Within r²SCAN+rVV10, Eu-doped tetragonal (P42/nmc) ZrO2 with Eu on 6.25% of cation sites and compensating vacancies on 1.56% of O sites (fully relaxed, single Zr30Eu2O63 SQS) is found to have a mean BEC of Eu of 4.09 e, a mean BEC of Zr of 5.43 e and a mean BEC of O of -2.71 e.